Simulation summary

| compound | space group | experimental value | method | remark | total magnetic moment per atom [Bohr magnetons per atom] |
|---|---|---|---|---|---|
| SrAu2F8 | P2/c | - | r2SCAN+rVV10 | - | 0.0 |
| MnHf29N40 | C2/m | - | DFT-r2SCAN | the magnetic order is undecided | 0.0 |
| antiperovskite Ni3ZnN | - | - | DFT-PBEsol | - | 0.0 |
| MnNi3Sn2 | P-3m1 | - | DFT-r2SCAN | - | 0.0 |
| HfTi2C3 | P-3m1 | - | DFT-r2SCAN | - | 0.0 |
| TiTa2Si6 | P6_222 | - | r2SCAN+rVV10 | - | 0.0 |
| SrReO4 | Cmcm | - | DFT-HSE06 | - | 0.0 |
| defect chalcopyrite ZnGa2Te4 | - | - | r2SCAN+rVV10 | - | 0.0 |
| Ba3SnGe3Se | C2/m | - | DFT-r2SCAN | - | 0.0 |
| Si2Sb2H7 | P-1 | - | DFT-r2SCAN | - | 0.0 |
| L10 CoNi | P4/mmm | CoNi (Fm-3m): saturation moment per atom = 1.2 μB (extrapolated to 0 K and infinite field, magnetic induction) | DFT-r2SCAN | - | 1.3 |
| Ge6Si6PS26 | P1 | - | r2SCANh | - | 0.0 |